Computed values

We ran r²SCAN on a Mg$_{8}$Rh$_{3}$IrCu$_{12}$(02-21) slab (R-3m) (remark: on (02−21), C next to Mg and Rh, H to Cu and Rh) and found that its dissociative chemisorption energy of CH$_{4}$ with fragments on neighbouring sites at the r²SCAN level is 0.29 eV.